First-principles data

* Zn2SnGeAs4 [I-4], (100) surface, 5.7 Å film: r²SCAN computed smallest direct gap 0.248 eV